DFT results

Ga2AlAs3 (space group Cmc21, #36), 44% unlike-species pairs, Cmc21 ordering by GFN1-xTB (tight binding) => relative energy taking the Cmc21 atomic ordering with 33% unlike-species pairs as zero -3.590 meV atom⁻¹